Computed values

Q: What does SevenNet-0 (machine-learned potential) give for orthorhombic Ni2AgCu5 in Pmm2?
A: The heat of formation is 0.08 eV per atom.

Q: What does LDA give for the neutral tellurium vacancy (V(Te)) (next to 3 Ga) in triclinic InGa2TeSe2 in P1 (36-atom cell, chemical potentials of the pure elements) (remark: doubtful: it includes the strain energy of another functional's geometry)?
A: The formation energy E_f is 2.24 eV.